cubic Nd3SrN [Pm-3m] by HSE06 hybrid DFT → K0 51 GPa
TlHBr [Immm] by PET-MAD-S 1.6 (machine-learned potential) (remark: doubtful: the cell is unstable against strain in DFT) → K0 6 GPa
tetragonal YAuCu [I4mm] by HSE06 hybrid DFT → K0 90 GPa
trigonal Hg2MgSSe2 [P3m1] by DFT (PBEsol) → K0 52 GPa
Zr4CN3 [Cmmm] by DFT (PBEsol) → K0 261 GPa
cubic FeRuRhGe [F-43m] by HSE12 → K0 244 GPa
Pd4AgGaP [P4/mmm] by DFT (PBEsol) → K0 175 GPa
hexagonal Ir2B3 [P63/mmc] by r2SCAN meta-GGA → K0 302 GPa
monoclinic Hf2ZrSnSe2S6 [Cm] by rVV10 → K0 36 GPa
La3Y3MgIn2Al3 [Imm2] by PET-OMat-S (machine-learned potential) → K0 51 GPa
Ba2AuAs [R-3m] by PET-OMAD-S (machine-learned potential) → K0 25 GPa
monoclinic lead metaniobate (PbNb2O6) [C2/m] by DFT (PBEsol) → K0 95 GPa
tetragonal Ti2VAu [P4/mmm] by DFT (PBEsol) → K0 158 GPa
LuZn [Pm-3m], on the lattice of ScZn by rev-vdW-DF2 → K0 110 GPa
triclinic Mg2BeHgZn2TeS5 [P1] by DFT (PBEsol) → K0 64 GPa
ScSeF [P4/nmm] by PET-MAD-S 1.6 (machine-learned potential) → K0 104 GPa